[r2SCAN on HSE06 geometries] 4H-SiC (P63mc), Ag on Si's site, 4H polytype, charge -1, spin 1, on the hexagonal site of Si, about C3v symmetry, nucleus: Si with 4 C at 1.83 to 1.89 Å, 1.83 Å from the atom with the most spin, mean of 3 alike (remark: the isotropic part lacks core polarization): Si-29 contact hyperfine constant = 9.62 MHz, axial spin-dipolar term b of the ²⁹Si A-tensor (A∥ = a_iso + 2b) = 0.22 MHz
[DD-PBE0 on HSE06 geometries] silicon-I, defect pair of Au on a lattice site and In on a lattice site, charge +1, spin 1/2, about Cs symmetry, nucleus: Si with 3 Si at 2.33 to 2.37 Å and 1 Au at 2.43 Å, 4.15 Å from the atom with the most spin, mean of 2 alike (remark: rough, as it's sensitive to the k-mesh; the isotropic part lacks core polarization): Si-29 contact hyperfine constant = -11.8 MHz, axial spin-dipolar term b of the ²⁹Si A-tensor (A∥ = a_iso + 2b) = -7.63 MHz